Ni20Zn2GaB6 in Fm-3m
functional: r2SCAN
theoretical bandgap: 0.00 eV

monoclinic Hf2N2Te in C2/c, no. 15
functional: HSE06
theoretical bandgap: 1.99 eV

monoclinic Al6AsP5 in C2, no. 5
functional: r2SCAN+rVV10
theoretical bandgap: 1.74 eV

rhombohedral Ni2FeTaO6 in R3, no. 146
functional: HSE06
theoretical bandgap: 3.74 eV

monoclinic ThI2Br2 in C2/m, no. 12
functional: HSE06
theoretical bandgap: 3.72 eV

tetragonal TbScPd in I4_1/amd, no. 141
functional: r2SCAN
remark: 4f levels left out
theoretical bandgap: 0.00 eV

WBSe3 in P-3m1
functional: HSE06
theoretical bandgap: 1.58 eV

tetragonal Ti3Ag2Al4 in I4/mmm, no. 139
functional: r2SCAN
theoretical bandgap: 0.00 eV